Calculated properties

Ga3ZrY (Cmcm) (face: (1 3 1)) was studied in DFT-r2SCAN, where its surface energy γ of the (131) face with its energetically favored termination equals 1.26 J/m².

Pd5Fe (Cmmm) (face: (1 3 1)) was studied in DFT-r2SCAN, where its surface energy γ of the (131) face with its energetically favored termination equals 1.55 J/m² and its (131) work function for the energetically most favorable termination equals 5.14 eV.